Cs₄IrS₄ in C2/m
functional: HISS
remark: not the ground state
Debye temperature from elastic constants: 135.6 K

HfMnPd6 in P4/mmm
functional: DFT (LDA)
net magnetization: 0.50 Bohr magnetons per atom

ZrSnSe4 in P2/m
functional: rev-vdW-DF2
mean atomic volume: 25.9 Å3/atom

CdHg₃Zn₃S₇ in R3m
functional: DFT-r2SCAN
mean atomic volume: 23.1 Å3/atom

Fe2Pd3Ni in C2/m
functional: MACE-MPA-0 (machine-learned potential)
remark: without LO-TO splitting
highest phonon wavenumber at q = 0 (without LO–TO splitting): 216 cm-1

ScAlSi2 in P-3m1, on the lattice of YAlSi2
functional: PET-OMat-S (machine-learned potential)
elastic stiffness c44: 24.20 GPa
polycrystalline Poisson's ratio ν (Hill average): 0.334
isotropic aggregate VP: 5.634 km/s
aggregate shear-wave velocity VS: 2.810 km/s
Debye temperature from elastic constants: 347.6 K

Pt2Si in P63/mmc
functional: WC
remark: doubtful: it includes the strain energy of another functional's geometry
formation energy from the elements: -0.47 eV per atom
lab value: Pt2Si (I4/mmm): formation enthalpy = -0.737 eV/atom (298 K)

Mg₆SnSiNF in F4̄3m
functional: DFT-PBEsol
lowest optical phonon frequency at Γ (imaginary shown as negative): -54.92 cm-1